Q: What does N12 give for SnPb4Se4Te (space group R3m) (remark: doubtful: it includes the strain energy of another functional's geometry)?
A: The formation enthalpy is -0.4 eV/atom.

Q: What does HSE06 give for Ga2O3 (space group Pnma) (remark: doubtful: the cells may differ in a second way, such as a distortion that only some of them made, so their differences needn't come from the stated change)?
A: The computed minimum direct band gap is 3.539 eV.
Measurements on Ga2O3 (β, monoclinic, C2/m) find a smallest direct gap of 4.76 eV.

Task: estimate the LDA result for CdMgSe2 (space group Pmc21) (remark: without LO-TO splitting).
Answer: top zone-centre optical mode 296 cm^-1

Q: What does PET-MAD-S 1.6 (machine-learned potential) give for Ba4SeS2Te (space group Pmmm)?
A: The atomic volume is 37 Å3/atom.

Task: estimate the r2SCAN result for MgHgC4N4S4 (space group I-4) (remark: without LO-TO splitting).
Answer: top zone-centre optical mode 2202 cm^-1

Q: What does PET-OMat-S (machine-learned potential) give for TiMo6Ga (space group Amm2) (remark: without LO-TO splitting)?
A: The top zone-centre optical mode is 277 cm^-1.

Task: estimate the MACE-MPA-0 (machine-learned potential) result for Al2CO (space group R-3m) (+3% biaxial strain in the (11-20) plane, other dimensions held).
Answer: lowest zone-centre optic mode frequency (negative when imaginary) 99.10 cm^-1

Q: What does r²SCAN+SOC give for Zr3ScAg4 (space group I4mm)?
A: The near-Fermi-level density of states (DOS, window half-width ≈ 0.2 eV) is 0.604 states/eV per atom.

Q: What does PBEsol give for Sc2Se3 (space group C2/m) (remark: doubtful)?
A: The electron effective mass is 0.35 mₑ.

Q: What does PBEsol give for TaVNi6 (space group Cmmm)?
A: The lowest zone-centre optic mode frequency (negative when imaginary) is 117.0 cm^-1.

Task: estimate the r²SCAN+rVV10 result for SnSe (space group P3m1) (+2.4% biaxial strain in the (0001) plane, other dimensions held).
Answer: strain energy per atom 7.544 meV atom⁻¹ and average in-plane stress (tensile positive) 1.583 GPa

Q: What does DD-PBE0 give for CdMg4S2Te3 (space group Cm)?
A: The computed bandgap energy is 2.8 eV.

Task: estimate the BLYP+D3 result for Rb4H4TeS3 (space group Cm).
Answer: formation enthalpy -0.9 eV/atom

Q: What does PET-MAD-S 1.6 (machine-learned potential) give for FrCs4HBr4 (space group I4/m) (+3% strain applied along the [100] axis) (remark: without LO-TO splitting)?
A: The top zone-centre optical mode is 392 cm^-1.

Q: What does LDA give for In4AlP4Sb (space group Imm2) (-0.75% uniaxial strain along [010])?
A: The atomic volume is 25 Å3/atom.

Task: estimate the HSE06 result for MgSbAs (space group I212121).
Answer: average distance d_avg from Sb to the 4 nearest atoms 2.765 Å